Within DFT (r2SCAN), Cu2CdGeSe2S2 (C2) is found to have a mean net atomic charge of Cu from Bader analysis of 0.48 e, a mean net atomic charge of Cd from Bader analysis of 0.87 e, a mean net atomic charge of Ge from Bader analysis of 1.16 e, a mean net atomic charge of Se from Bader analysis of -0.66 e and a mean net atomic charge of S from Bader analysis of -0.84 e.
RbI2Br (Pnma) was studied in r²SCAN+rVV10, where its mean net atomic charge of Rb from Bader analysis equals 0.85 e, its mean net atomic charge of I from Bader analysis equals -0.12 e and its mean net atomic charge of Br from Bader analysis equals -0.60 e.
Within DFT (r2SCAN), Ca2Ir2Ge (C2/c) is found to have a mean net atomic charge of Ca from Bader analysis of 1.37 e, a mean net atomic charge of Ir from Bader analysis of -1.37 e and a mean net atomic charge of Ge from Bader analysis of -0.01 e.
Within DFT (r2SCAN), LaPdAl6 (P4/mmm) is found to have a mean net atomic charge of La from Bader analysis of 1.34 e and a mean net atomic charge of Pd from Bader analysis of -3.48 e.
Within DFT (r2SCAN), MgPdCuZn (F-43m) is found to have a mean net atomic charge of Mg from Bader analysis of 1.59 e, a mean net atomic charge of Pd from Bader analysis of -1.21 e, a mean net atomic charge of Cu from Bader analysis of -0.49 e and a mean net atomic charge of Zn from Bader analysis of 0.11 e.
Ac3Os2O10 (C2/m) was studied in DFT (r2SCAN), where its mean net atomic charge of Ac from Bader analysis equals 2.35 e, its mean net atomic charge of Os from Bader analysis equals 2.31 e and its mean net atomic charge of O from Bader analysis equals -1.17 e.
CaAuGe (Pnma) was studied in DFT (r2SCAN), where its mean net atomic charge of Ca from Bader analysis equals 1.42 e, its mean net atomic charge of Au from Bader analysis equals -1.05 e and its mean net atomic charge of Ge from Bader analysis equals -0.36 e.
Within r²SCAN+rVV10, LaCu3Te3 (R-3) is found to have a mean net atomic charge of La from Bader analysis of 1.63 e, a mean net atomic charge of Cu from Bader analysis of 0.21 e and a mean net atomic charge of Te from Bader analysis of -0.75 e.